Computed values

SCAN gives Sc2AgGa2 (space group P4/mbm) (remark: doubtful: it includes the strain energy of another functional's geometry) an E_f of -0.63 eV/atom.
OFR2 gives W2MoSiC4 (space group P3m1, No. 156) (ordered, space group P3m1, 30% unlike pairs) (remark: doubtful: it includes the strain energy of another functional's geometry) an E_f of 0.33 eV/atom.
optPBE-vdW gives Ti4S2Se5Te (space group P3m1, No. 156) an E_f of -1.18 eV/atom.
rMS-RPBEl predicts that La2Pd3CuAl4 (space group P-4m2, No. 115) (remark: doubtful: it includes the strain energy of another functional's geometry) has an E_f of -0.78 eV/atom.